Simulation summary

Crystal, Symmetry, Case, Method, Remark, Result
polycrystalline fcc Au BEOL interconnect line with a 1 nm non-conducting liner, -, "trench twice as deep as wide, 295 K, diffuse walls, grain length a third of the conductor's width", PBEsol + a Boltzmann-Landauer line model, not checked against measurements; some of the line model's inputs missed their lab checks; the grain boundaries' resistance may not be converged; the grain boundaries' resistance may depend on the cell, resistance per unit length for a 12 nm wide trench 690 Ω/μm
"single Al adatom on a defect-free, free-standing h-BN monolayer", -, "adsorption geometry, 72-atom sheet under periodic boundary conditions", HSE06+rVV10 on r²SCAN+rVV10 geometries, -, HOMO energy relative to the vacuum level on the atom's side -3.33 eV; lowest unoccupied molecular orbital (LUMO) energy with respect to the vacuum on the atom's side of the sheet -2.25 eV
first transition state in the aqueous cleavage of the Si-O bond of Si(OH)3-OSi(OH)3 (a cluster model of SiO2) by HF with HCl, -, "3 further explicit waters, etchant at 1 mol/L, its parts already together, associative path; at this point: Si-F forms and H transfer", ωB97M-V/SMD//B3LYP-D4, -, Si-O Wiberg bond order (bond to the leaving group) 0.68; IAO atomic charge at the Si centre 1.92 e; leaving-oxygen IAO charge -1.02 e; Wiberg index for the partially formed Si-F bond 0.24
pseudomorphic Pt on clean TiN(100), -, -, GGA-PBEsol, the same calculation in r2SCAN+rVV10 missed its lab check on wetting, "ΔE_f (ML 1) per atom vs. unstrained bulk metal, negative for wetting 1.11 eV; formation energy per atom of monolayer 2 relative to the unstrained bulk metal 0.00 eV; formation energy per atom of monolayer 3 relative to the unstrained bulk metal 0.15 eV; difference in surface energy between the 1 ML-covered and clean substrate, film atoms referenced to the bulk metal 1.99 J/m²"
"slab model of the orthorhombic Pca21 HfO2 (010) surface (free-standing, 6 cation layers)", -, "clean slab at +3% equibiaxial strain, polar axis along [001]", HSE06 on r²SCAN+rVV10 geometries, not checked against measurements, energy of the bulk counterpart under the same strain above the strain-free bulk P21/c phase 136.6 meV per cation
the reaction CHCHC* → CHC* + CH* on Ir(211), -, -, RPBE//rev-vdW-DF2, not checked against measurements, reaction energy with each species adsorbed separately -0.15 eV
wurtzite-type Al0.83Sc0.17N with indium substituted on 4.17% of the cation sites, -, "fully relaxed, single Al38Sc8In2N48 SQS", r²SCAN, the same calculation in r2SCAN+rVV10 missed its lab check, "thickness-extensional coupling factor squared, k_t² 10.2 %"
Al(CH2CHCH2)(C2H5)2 adsorbed on Al/Co-terminated CoAl(110), -, -, detailed balance with unit sticking on optB88-vdW//rev-vdW-DF2, the same calculation in rev-vdW-DF2 missed its lab check on binding energies; a bond is so stretched that an adsorbate may be little more than its pieces, base-10 logarithm of the desorption rate constant in s⁻¹ at 200 °C -10.6; base-10 logarithm of the desorption rate constant in s⁻¹ at 300 °C -5.6; base-10 logarithm of the desorption rate constant in s⁻¹ at 400 °C -2.1
wurtzite-type Al0.75Sc0.25N with gallium substituted on 16.7% of the cation sites, -, "(0001) layer biaxially strained by +3%, one quasi-random Al28Sc12Ga8N48 structure, one polar domain", r²SCAN+rVV10, -, "frozen-ion piezoelectric constant e33 -0.40 C/m²; internal-strain term of e33 3.29 C/m²; elastic stiffness coefficient C33, clamped-ion contribution 351 GPa"
diamond cubic Si, Fd-3m, "point defect Be_Si, charge -1, spin 1/2, about C3v symmetry, nucleus: Si with 4 Si at 2.36 Å, 7.6 Å from the atom with the most spin, mean of 3 alike", PBEsol on HSE06 geometries, probably depends on the cell's size; the isotropic part lacks core polarization, ²⁹Si a_iso -1.68 MHz; anisotropic ²⁹Si hyperfine constant b (A∥ = a + 2b) -1.21 MHz
wurtzite AlN, P6_3mc, "Vac_N–Vac_Al complex, charge +1, spin 1/2, about C1 symmetry, nucleus: N with 4 Al at 1.88 to 1.90 Å, 2.91 Å from the atom with the most spin, the higher in isotropic coupling's size of 2 such", DD-PBE0 on HSE06 geometries, -, ¹⁴N isotropic hyperfine coupling constant 3.62 MHz; dipolar hyperfine coupling T of ¹⁴N (A∥ = A_iso + 2T) 1.89 MHz; ¹⁴N NQCC 0.08 MHz; Voronoi spin population of the atom 0.032 electrons
interstitial O atom in the vicinity of the a-HfO2/a-InGaZn4O7 interface, -, "0.5 Å into the amorphous InGaZn4O7 from interface 1, bonded to 1 Ga + 1 Hf + 1 O at charge 0, bonded to 1 Ga + 1 Hf + 2 Zn at charge -2", HSE, one site in one model; a metastable level; the glass itself may hold the carrier; this method missed its lab check, defect level (-1/-2) above E_V of a-HfO2 1.41 eV; E_CBM(a-HfO2) − ε(-1/-2) 4.14 eV